* perovskite BaCeO3, stress-free, space group Pnma, pseudocubic axes a ≤ b ≤ c: DFT (LDA) (remark: the same calculation in PBEsol on the r2SCAN+rVV10 structure missed its lab check) ε$_{∞}$,aa 5.44, relative permittivity at optical frequencies for E ∥ b 5.50, clamped-ion dielectric constant in the c direction 5.50